According to r2SCAN, CoSn3Ge8Te12 (space group P1) has a cell volume per atom of 29 Å3/atom.